Calculated properties

According to optB88-vdW//rev-vdW-DF2, the reaction CF3C(O)O* → CF3* + CO2* on Rh(111) (remark: the same calculation in rev-vdW-DF2 missed its lab check) has a forward activation barrier from the adsorbed reactant of 1.86 eV.
According to r2SCAN+rVV10//rev-vdW-DF2, the reaction HF* → F* + H* on Ru/Si-terminated CsCl-type RuSi(110) (remark: the same calculation in rev-vdW-DF2 missed its lab check) has a forward activation barrier from the adsorbed reactant of 0.66 eV and an apparent activation barrier, referenced to the gas-phase reactant of 0.46 eV.